| Formula | Case | Method | Remark | +2/0 ionization level above the VBM of bixbyite In2O3 [eV] |
|---|---|---|---|---|
| O vacancy with added NH near the interface of amorphous Al2O3 on bixbyite In2O3(001) | distance to interface 1: 0.0 Å, bixbyite In2O3 side | HISS | one site in one model; the same calculation in HSE06 missed its lab check | 1.31 |